DFT results

According to r2SCAN, a neutral La interstitial in LaMo6S8 (space group R-3) (30-atom cell) has a maximum atomic displacement in the host lattice of 0.602 Å. According to PET-MAD-S 1.6 (machine-learned potential), the (100) surface plane of Sr2ZrTiO6 (space group No. 87) (film 5.6 angstroms in thickness) has an E_surf of 1.10 J m-2. According to LAK, a two-dimensional crystal of WMoS4 has an ionisation energy of 6.06 eV. At the LDA level, a two-dimensional crystal of Pd2Pt2Br7Cl (remark: doubtful: it includes the strain energy of another functional's geometry) shows an E_mix (reference: PdPtCl4 and PdPtBr4 sheets of the same type) of 4.331 meV per atom. According to revTPSS, Ni6GaSi (space group P4/mmm) has a cell volume per atom of 10.6 Å³ per atom. At the PBEsol level, the (10-10) surface of w-BN (space group P63mc) (8.8 Å film) shows an E_surf of 2.27 J m-2. At the PBEsol level, SbGe2 (space group No. 3) shows a calculated density of 6.846 g/cm^3, an average distance from each atom to its closest neighbor of 2.743 Å, an a-axis lattice constant of 2.991 Å, a lattice parameter b of 23.37 Å, a c-axis length of 3.994 Å and a lattice angle β of the conventional cell of 111.9 degrees. According to PBEsol, Li2RuSb2 (space group No. 63) has a cell volume per atom of 20.9 Å³ per atom.